PBEsol predicts that ScHfTi2P2 (space group I4mm) has a B0 of 146 GPa.
MACE-MPA-0 (machine-learned potential) gives CaIr2Nb2 (space group I4/mmm) a B0 of 129 GPa.
PBEsol gives ZrNbCN (space group Pmma) a B0 of 285 GPa.
PBEsol gives Al3P4Tl (space group P3m1) a B0 of 78 GPa.
PET-OMAD-S (machine-learned potential) predicts that Li2MgSSe3Sn (space group P1) has a B0 of 33 GPa.
PBEsol predicts that Al5InP4Sb2 (space group P3m1) has a B0 of 68 GPa.
SevenNet-l3i5 (machine-learned potential) predicts that HfO6SnTi (space group P312) has a B0 of 191 GPa.
PBEsol predicts that Br4CdCl2IrRb (space group C2) has a B0 of 16 GPa.